Formula  Space group  Functional  Result
tetragonal YSc<sub>4</sub>Ga<sub>5</sub> intermetallic  P4/mmm  DFT (r2SCAN)  Y 4d orbital occupancy per atom 2.2; normalized first moment of the occupied Y 4d projected density of states about E<sub>F</sub> -2.32 eV; Sc 3d orbital occupancy per atom 1.9; normalized first moment of the occupied Sc 3d projected density of states about E<sub>F</sub> -2.03 eV; Ga 4s orbital occupancy per atom 1.2; normalized first moment of the occupied Ga 4s projected density of states about E<sub>F</sub> -6.75 eV
orthorhombic PtAgAu<sub>4</sub> intermetallic  Cmmm  DFT (r2SCAN)  Pt 5d orbital occupancy per atom 9.3; normalized first moment of the occupied Pt 5d projected density of states about E<sub>F</sub> -2.34 eV; Ag 4d orbital occupancy per atom 9.8; normalized first moment of the occupied Ag 4d projected density of states about E<sub>F</sub> -4.40 eV; Au 5d orbital occupancy per atom 9.8; normalized first moment of the occupied Au 5d projected density of states about E<sub>F</sub> -4.17 eV
Ta3Nb2  I4/mmm  DFT (r2SCAN)  Ta 5d orbital occupancy per atom 4.0; normalized first moment of the occupied Ta 5d projected density of states about E<sub>F</sub> -1.67 eV; Nb 4d orbital occupancy per atom 4.3; normalized first moment of the occupied Nb 4d projected density of states about E<sub>F</sub> -1.69 eV
gratonite Pb<sub>9</sub>As<sub>4</sub>S<sub>15</sub>  -  r2SCAN+rVV10  S 3p orbital occupancy per atom 4.6; centroid of the occupied S 3p PDOS (E<sub>VBM</sub> = 0) -2.37 eV
monoclinic Ta<sub>5</sub>W<sub>5</sub>Mo<sub>2</sub> intermetallic  C2/m  DFT (r2SCAN)  Ta 5d orbital occupancy per atom 4.0; normalized first moment of the occupied Ta 5d projected density of states about E<sub>F</sub> -2.21 eV; W 5d orbital occupancy per atom 4.9; normalized first moment of the occupied W 5d projected density of states about E<sub>F</sub> -2.38 eV; Mo 4d orbital occupancy per atom 5.3; normalized first moment of the occupied Mo 4d projected density of states about E<sub>F</sub> -2.31 eV
monoclinic yttrium aluminum germanide (Y<sub>8</sub>Al<sub>3</sub>Ge<sub>9</sub>)  C2/m  DFT (r2SCAN)  Y 4d orbital occupancy per atom 2.1; normalized first moment of the occupied Y 4d projected density of states about E<sub>F</sub> -2.07 eV; Al 3p orbital occupancy per atom 2.1; normalized first moment of the occupied Al 3p projected density of states about E<sub>F</sub> -3.34 eV; Ge 4s orbital occupancy per atom 1.3; normalized first moment of the occupied Ge 4s projected density of states about E<sub>F</sub> -8.57 eV
Ta2RhPt  Cmmm  DFT (r2SCAN)  Ta 5d orbital occupancy per atom 4.0; normalized first moment of the occupied Ta 5d projected density of states about E<sub>F</sub> -2.65 eV; Rh 4d orbital occupancy per atom 8.2; normalized first moment of the occupied Rh 4d projected density of states about E<sub>F</sub> -3.00 eV; Pt 5d orbital occupancy per atom 8.8; normalized first moment of the occupied Pt 5d projected density of states about E<sub>F</sub> -4.46 eV
triclinic Cr<sub>2</sub>Ni<sub>5</sub>Rh<sub>2</sub> intermetallic  P-1  DFT (r2SCAN)  Cr 3d orbital occupancy per atom 5.0; normalized first moment of the occupied Cr 3d projected density of states about E<sub>F</sub> -2.25 eV; Ni 3d orbital occupancy per atom 8.8; normalized first moment of the occupied Ni 3d projected density of states about E<sub>F</sub> -2.13 eV; Rh 4d orbital occupancy per atom 8.3; normalized first moment of the occupied Rh 4d projected density of states about E<sub>F</sub> -3.19 eV
tetragonal HfV<sub>4</sub>Mo<sub>5</sub> intermetallic  P4/mmm  DFT (r2SCAN)  Hf 5d orbital occupancy per atom 3.0; normalized first moment of the occupied Hf 5d projected density of states about E<sub>F</sub> -1.92 eV; V 3d orbital occupancy per atom 3.9; normalized first moment of the occupied V 3d projected density of states about E<sub>F</sub> -1.57 eV; Mo 4d orbital occupancy per atom 5.4; normalized first moment of the occupied Mo 4d projected density of states about E<sub>F</sub> -2.04 eV
orthorhombic SnSe (tin(II) selenide)  Fmm2  r2SCAN+rVV10  Sn 5s orbital occupancy per atom 1.8; normalized first moment of the occupied Sn 5s projected density of states about E<sub>F</sub> -6.32 eV; Sn 5p orbital occupancy per atom 1.8; Se 4p orbital occupancy per atom 4.5; normalized first moment of the occupied Se 4p projected density of states about E<sub>F</sub> -3.31 eV
Cu2HgSnTe2Se2  No. 5  r2SCAN+rVV10  Sn 5p orbital occupancy per atom 2.1; Te 5s orbital occupancy per atom 1.8; normalized first moment of the occupied Te 5s projected density of states about E<sub>F</sub> -11.84 eV; Te 5p orbital occupancy per atom 4.6; normalized first moment of the occupied Te 5p projected density of states about E<sub>F</sub> -3.25 eV; Se 4p orbital occupancy per atom 4.7
trigonal barium calcium technetium nitride (Ba<sub>3</sub>CaTc<sub>2</sub>N<sub>6</sub>)  P-3m1  DFT (r2SCAN)  Ba 5p orbital occupancy per atom 6.0; centroid of the occupied Ba 5p PDOS (E<sub>VBM</sub> = 0) -12.80 eV; Tc 4d orbital occupancy per atom 4.9; centroid of the occupied Tc 4d PDOS (E<sub>VBM</sub> = 0) -3.85 eV; N 2p orbital occupancy per atom 4.2; centroid of the occupied N 2p PDOS (E<sub>VBM</sub> = 0) -2.81 eV
SrCo2Ga9  P6/mmm  DFT (r2SCAN)  Co 3d orbital occupancy per atom 8.0; normalized first moment of the occupied Co 3d projected density of states about E<sub>F</sub> -2.13 eV; Ga 4s orbital occupancy per atom 1.1; normalized first moment of the occupied Ga 4s projected density of states about E<sub>F</sub> -6.54 eV; Ga 4p orbital occupancy per atom 2.2; normalized first moment of the occupied Ga 4p projected density of states about E<sub>F</sub> -4.00 eV
VMo2Si  Ama2  DFT (r2SCAN)  V 3d orbital occupancy per atom 4.0; normalized first moment of the occupied V 3d projected density of states about E<sub>F</sub> -2.08 eV; Mo 4d orbital occupancy per atom 5.4; normalized first moment of the occupied Mo 4d projected density of states about E<sub>F</sub> -2.87 eV; Si 3p orbital occupancy per atom 2.9; normalized first moment of the occupied Si 3p projected density of states about E<sub>F</sub> -4.13 eV
tetragonal Hf<sub>4</sub>VIn<sub>3</sub> intermetallic  P4/mmm  DFT (r2SCAN)  Hf 5d orbital occupancy per atom 3.1; normalized first moment of the occupied Hf 5d projected density of states about E<sub>F</sub> -1.85 eV; V 3d orbital occupancy per atom 3.8; normalized first moment of the occupied V 3d projected density of states about E<sub>F</sub> -1.73 eV; In 5s orbital occupancy per atom 1.0; normalized first moment of the occupied In 5s projected density of states about E<sub>F</sub> -6.34 eV
triclinic KC<sub>4</sub>N<sub>3</sub> (potassium tricyanomethanide)  P-1  DFT (r2SCAN)  K 3p orbital occupancy per atom 6.0; centroid of the occupied K 3p PDOS (E<sub>VBM</sub> = 0) -12.06 eV; C 2p orbital occupancy per atom 2.5; centroid of the occupied C 2p PDOS (E<sub>VBM</sub> = 0) -5.39 eV; N 2p orbital occupancy per atom 3.6; centroid of the occupied N 2p PDOS (E<sub>VBM</sub> = 0) -3.62 eV